Simulation summary

When CuReN$_{2}$ (P$\bar{6}$m2, #187) is calculated with HSE, the calculated min. direct gap is 1.39 eV.
We ran r²SCAN on KNiRuF$_{7}$ (Imma, #74) (remark: the magnetic order is undecided) and found that its total magnetic moment per atom is 0.0 μ_B/atom.